Calculated properties

| Crystal | Space group | Case | Functional | Result |
|---|---|---|---|---|
| monoclinic Th$_{2}$SeS$_{5}$ | Pm, #6 | isolated sheet, 2 layers | rVV10 | average electron effective mass 0.35 m0 |
| rhombohedral In$_{5}$P$_{2}$As$_{3}$ | R3m, #160 | - | PBEsol | heat of formation -0.19 eV atom⁻¹ |